Simulation summary

## Bi₂Se₄Sn (R3m, no. 160)
HSE06 results
calculated band-gap energy: 0.22 eV

## PtCu4Zn2 (Immm)
PBEsol results
E_f: -0.19 eV atom⁻¹

## IrPb₃Sr (Pm-3m, no. 221)
r2SCAN results
density: 9.65 g cm⁻³
crystal binding energy relative to isolated atoms: 3.43 eV atom⁻¹
density of states at the Fermi level: 0.863 per eV per atom

## PaP3 (C2/m)
r2SCAN results
majority-minus-minority spin polarisation of the current: 0.0 %
minimum plasma frequency over all directions: 1.71 eV
maximum plasma frequency over all directions: 3.37 eV
ρλ product: 24.0 10⁻¹⁶ Ω m²
minimum ρλ over the transport axes: 13.8 10⁻¹⁶ Ω m²
resistivity scaling figure of merit ρ0 × λ (worst axis): 46.2 10⁻¹⁶ Ω m²